First-principles data

HSE06 hybrid DFT run on orthorhombic ordered Li2Zn0.5Cd0.5GeS4 (Amm2) (remark: doubtful: it includes the strain energy of another functional's geometry) finished: energy of mixing from Li2CdGeS4 and Li2ZnGeS4 in the I-42m structure = 5.050 meV/atom